Calculated properties

ZnAl2Se3S [Cm]; PBEsol; cell volume per atom: 23 Å^3/atom
LiFeZr2O6 [R3]; PBEsol (remark: doubtful); electron effective mass: 3.49 m0
Sr2Zn3CdGe2Si2 [C2]; PBEsol; cell volume per atom: 20 Å^3/atom
Cu<sub>4</sub>Ru [No. 166]; r²SCAN (remark: without LO-TO splitting); top zone-centre optical mode: 254 cm-1